Calculated properties

bare (111)-oriented aluminum surface, ordered monolayer of the phosphonic acid C4H11O3P (R-PO(OH)2 → RPO3H* + ½ H2, R = butyl), 3.63 molecules/nm², 1 per cell by rev-vdW-DF2 (remark: not checked against measurements; a thicker slab binds a little more weakly) -> monolayer formation energy per molecule from the uncoated substrate and the vapor (negative values favorable) -2.76 eV, SAM formation energy per area vs the unfunctionalized surface and gas-phase precursor (favorable when negative) -10.0 eV/nm²